Calculated properties

At the GGA-PBE level, cubic Rb$_2$SiF$_6$ (uniaxial [001] strain of +1%) shows a wavenumber of the lowest-lying optical phonon at the Brillouin zone centre (negative if imaginary) of 48.84 cm⁻¹, an average ε$_∞$ of 1.874, a n$_{avg}$ (long-wavelength limit, mean over directions) of 1.369 and a birefringence n$_∥$ − n$_⊥$ relative to the optic axis of 0.001. Measurements on unstrained Rb2SiF6 (Fm-3m) find a refractive index of 1.3534 (at 589 nm).

According to MACE-MPA-0 (machine-learned potential), Nb3CS2 (P-3m1) has a wavenumber of the lowest-lying optical phonon at the Brillouin zone centre (negative if imaginary) of 36.84 cm⁻¹.

At the SevenNet-0 (machine-learned potential) level, HfTaCrN$_3$ (No. 44) shows a wavenumber of the lowest-lying optical phonon at the Brillouin zone centre (negative if imaginary) of 43.31 cm⁻¹.

At the PET-MAD-S 1.6 (machine-learned potential) level, Na$_8$Li$_3$InPb$_4$ (No. 187) shows a wavenumber of the lowest-lying optical phonon at the Brillouin zone centre (negative if imaginary) of -33.10 cm⁻¹.

At the GGA-PBE level, TiTaN$_2$ (No. 164) shows a wavenumber of the lowest-lying optical phonon at the Brillouin zone centre (negative if imaginary) of 186.5 cm⁻¹.

According to rigid-ion Morse (force field), ZrGeSi$_2$O$_8$ (No. 6) has a wavenumber of the lowest-lying optical phonon at the Brillouin zone centre (negative if imaginary) of -161.3 cm⁻¹.

According to GGA-PBEsol, anatase-type ZrO$_2$ has a wavenumber of the lowest-lying optical phonon at the Brillouin zone centre (negative if imaginary) of 128.2 cm⁻¹ and an average ε$_∞$ of 4.476. In the lab, ZrO2 (phase not stated) shows an electronic permittivity of 4.84.

At the GGA-PBE level, Cs$_4$BiNbCl$_{12}$ (No. 166) shows a wavenumber of the lowest-lying optical phonon at the Brillouin zone centre (negative if imaginary) of -30.48 cm⁻¹.

At the GFN1-xTB (tight binding) level, ordered W$_{0.5}$Mo$_{0.5}$S$_2$ (No. 187) ((0001) biaxial strain, ε$_∥$ = +2%, ε$_⊥$ = 0) (remark: doubtful: it relaxed to a cell whose proportions differ from the given one's by over 8%) shows a wavenumber of the lowest-lying optical phonon at the Brillouin zone centre (negative if imaginary) of 20.67 cm⁻¹.

According to PET-OMat-S (machine-learned potential), Co$_3$PtSi$_4$ (No. 146) has a wavenumber of the lowest-lying optical phonon at the Brillouin zone centre (negative if imaginary) of 99.18 cm⁻¹.

At the MACE-MPA-0 (machine-learned potential) level, CuAu-ordered In$_{0.5}$Ga$_{0.5}$Sb shows a wavenumber of the lowest-lying optical phonon at the Brillouin zone centre (negative if imaginary) of 50.20 cm⁻¹.

At the PET-OMat-S (machine-learned potential) level, Ta3Nb2C5 (C2/m) shows a wavenumber of the lowest-lying optical phonon at the Brillouin zone centre (negative if imaginary) of 101.5 cm⁻¹.

At the r²SCAN level, ScTiN$_2$ (No. 123) shows a wavenumber of the lowest-lying optical phonon at the Brillouin zone centre (negative if imaginary) of 278.9 cm⁻¹.

According to Stillinger-Weber (force field), ordered Hg$_{0.2}$Zn$_{0.8}$S (No. 160) has a wavenumber of the lowest-lying optical phonon at the Brillouin zone centre (negative if imaginary) of 38.02 cm⁻¹.

According to GGA-PBEsol, Mg2Zn2SSe3 (P3m1) (+1% biaxial strain in the (0001) plane, other dimensions held) has a wavenumber of the lowest-lying optical phonon at the Brillouin zone centre (negative if imaginary) of 39.51 cm⁻¹, an average ε$_∞$ of 5.722 and a n$_{avg}$ (long-wavelength limit, mean over directions) of 2.392.

According to SevenNet-l3i5 (machine-learned potential), CrMnS$_2$ (No. 123) has a wavenumber of the lowest-lying optical phonon at the Brillouin zone centre (negative if imaginary) of 64.98 cm⁻¹.

At the SevenNet-l3i5 (machine-learned potential) level, ordered Nb$_{0.5}$Ta$_{0.5}$Co$_3$ (No. 123) shows a wavenumber of the lowest-lying optical phonon at the Brillouin zone centre (negative if imaginary) of 100.3 cm⁻¹.

According to SevenNet-l3i5+D3(BJ) (machine-learned potential), trigonal Te has a wavenumber of the lowest-lying optical phonon at the Brillouin zone centre (negative if imaginary) of 56.90 cm⁻¹.

At the GGA-PBEsol level, macedonite (PbTiO$_3$) (uniaxial [110] strain of +0.8%) shows a wavenumber of the lowest-lying optical phonon at the Brillouin zone centre (negative if imaginary) of 81.88 cm⁻¹, an average ε$_∞$ of 7.287 and a n$_{avg}$ (long-wavelength limit, mean over directions) of 2.700. Measurements on unstrained PbTiO3 (P4mm) find an electronic permittivity of 7 (300 K). Measurements on unstrained PbTiO3 (tetragonal, P4mm) find a refractive index of 2.75 (at 589 nm).

According to EAM (force field), CoNiAl$_2$ (No. 160) (remark: doubtful: it relaxed to a cell whose proportions differ from the given one's by over 8%) has a wavenumber of the lowest-lying optical phonon at the Brillouin zone centre (negative if imaginary) of 92.56 cm⁻¹.

According to EAM (force field), FeCoPd (No. 156) has a wavenumber of the lowest-lying optical phonon at the Brillouin zone centre (negative if imaginary) of 87.32 cm⁻¹.

At the GGA-PBEsol level, hcp Ir ((0001) biaxial strain, ε$_∥$ = +2%, ε$_⊥$ = 0) shows a wavenumber of the lowest-lying optical phonon at the Brillouin zone centre (negative if imaginary) of 120.7 cm⁻¹.

According to DFT-LDA, L12 Fe$_3$Ge has a wavenumber of the lowest-lying optical phonon at the Brillouin zone centre (negative if imaginary) of 171.3 cm⁻¹.

According to MACE-MPA-0 (machine-learned potential), tetragonal LaScN2 (P4/mmm, tetragonal) has a wavenumber of the lowest-lying optical phonon at the Brillouin zone centre (negative if imaginary) of -339.2 cm⁻¹.

According to EAM (force field), B2 NiAl (Pm-3m) (-1.5% biaxial strain in the (001) plane) has a wavenumber of the lowest-lying optical phonon at the Brillouin zone centre (negative if imaginary) of 325.3 cm⁻¹.

According to PBE+U+D3(BJ)-ATM, MgZnO2 (R-3m) (-2.25% uniaxial strain along [0001]) has a wavenumber of the lowest-lying optical phonon at the Brillouin zone centre (negative if imaginary) of 175.6 cm⁻¹ and an average ε$_∞$ of 4.006.

According to GFN1-xTB (tight binding), Ru$_{11}$Ni (No. 187) has a wavenumber of the lowest-lying optical phonon at the Brillouin zone centre (negative if imaginary) of 26.12 cm⁻¹.

According to GGA-PBE, ScAlN2 (P3m1) (on the lattice of InAlN2) has a wavenumber of the lowest-lying optical phonon at the Brillouin zone centre (negative if imaginary) of 186.0 cm⁻¹, an average ε$_∞$ of 5.935, a n$_{avg}$ (long-wavelength limit, mean over directions) of 2.436 and a birefringence n$_∥$ − n$_⊥$ relative to the optic axis of -0.023.

According to DFT-LDA, BaSrSnTiO$_6$ (No. 25) has a wavenumber of the lowest-lying optical phonon at the Brillouin zone centre (negative if imaginary) of 72.27 cm⁻¹, an average ε$_∞$ of 4.971 and a n$_{avg}$ (long-wavelength limit, mean over directions) of 2.230.

At the rVV10 level, GeSnS$_3$Se (No. 156) shows a wavenumber of the lowest-lying optical phonon at the Brillouin zone centre (negative if imaginary) of 27.81 cm⁻¹.

According to EAM (force field), Cu$_2$Al$_3$ (No. 164) (-1.6% biaxial strain parallel to (0001)) has a wavenumber of the lowest-lying optical phonon at the Brillouin zone centre (negative if imaginary) of 113.2 cm⁻¹.

At the MACE-MPA-0 (machine-learned potential) level, CsHgSe (Cmcm) (remark: doubtful: it relaxed to a cell whose proportions differ from the given one's by over 8%) shows a wavenumber of the lowest-lying optical phonon at the Brillouin zone centre (negative if imaginary) of -101.5 cm⁻¹.